According to MACE-MPA-0 (machine-learned potential), Pb$_3$ZnS$_2$Se$_2$ in Cm (remark: without LO-TO splitting) has a highest Γ-point phonon frequency of 273 cm⁻¹.

According to PET-OMat-S (machine-learned potential), delafossite AgAlO2 in R-3m (-3.6% uniaxial strain along [0001]) has a strain-induced change in total energy of 20.65 meV atom⁻¹ and a uniaxial stress (tension positive) of -16.69 GPa.

At the rSCAN level, Ni6BSi2 in P-62m (+1% biaxial strain in the (0001) plane) shows a DOS near E$_F$ (about ±0.2 eV) of 0.446 states/eV per atom.

According to rSCAN, hexagonal CrSi$_2$ (+2.4% [0001] uniaxial strain) has an electron effective mass of 0.89 m_e. Experiment gives unstrained CrSi2 (C40, P6222) an electron mass of 7 m_e (density-of-states, approximate).

According to SevenNet-0 (machine-learned potential), MgCdZn2O4 in R3m (+1.5% biaxial strain in the (0001) plane) has a cell volume per atom of 14 Å³/atom.

At the PBE level, Ta$_2$W$_2$MoN$_5$ in P3m1 (biaxially strained by +1.6% in the (0001) plane) (remark: doubtful: the k-mesh, or the interpolation on it, may be too coarse) shows a DOS near E$_F$ (about ±0.2 eV) of 0.406 states/eV per atom.

At the WC level, La$_2$RuVO$_6$ in P4/mmm (at 5 gigapascals) shows an electron spin polarization in an energy window around E$_F$ of 60.69 %.

At the PET-OMat-S (machine-learned potential) level, VCo$_6$Ge$_3$Si$_3$ in P6mm shows a cell volume per atom of 12 Å³/atom.